Simulation summary

B20 RhSi (P213), (001) surface, 9.4 Å film | r²SCAN (remark: doubtful: it includes the strain energy of another functional's geometry) | surface energy σ: 1.51 J m-2